PBEsol gives Cd2Pb2SeS3 (C2, #5) (remark: doubtful: the gap is so narrow that the bands may be inverted) an effective mass of electrons of 0.16 m₀.
GW (G0W0 from PBE) predicts that BaScF5 (P4/mmm, #123) (using the BaYF5 cell parameters) has a theoretical Eg^dir of 8.294 eV.
PBEsol+DMFT predicts that L12 Fe3Pt (+3% biaxial strain parallel to (111)) has a largest paramagnetic-state d-shell local moment at long times of 2.395 μ_B and a maximum instantaneous local moment of a d shell of 2.701 μ_B.
HSE06+D3(BJ) predicts that SnHfTa2S8 (P2/m, #10) has a theoretical bandgap of 0.00 eV.
PBEsol predicts that Mg3Hg2Se5 (I-4m2, #119) has an elastic Debye temperature θD of 184.7 K.
HISS gives GaB4As4Sb (Imm2, #44) a theoretical Eg^dir of 0.980 eV and a directionally averaged hole effective mass (harmonic mean) of 0.234 m₀.
PBEsol predicts that V2TaNbN4 (P3m1, #156) has an electronic density of states near the Fermi level (within about 0.2 eV) of 0.553 states/eV per atom.
PBEsol predicts that BaZn2AgSi (I4mm, #107) has an atomic volume of 20.9 Å³ per atom.